First-principles data

Within r2SCAN with spin–orbit coupling, monoclinic CsRbK2Sb2O5 [No. 8] is found to have a r²SCAN energy gap with spin-orbit interaction of 3.23 eV. Within r2SCAN with spin–orbit coupling, orthorhombic Cs2SnTe4 [No. 62] is found to have a r²SCAN energy gap with spin-orbit interaction of 0.80 eV. Within r2SCAN with spin–orbit coupling, Cs2TlHCl6 [I4mm] is found to have a r²SCAN energy gap with spin-orbit interaction of 2.47 eV. RbNaTlF3 [P21/m] was studied in r2SCAN with spin–orbit coupling, where its r²SCAN energy gap with spin-orbit interaction equals 3.19 eV.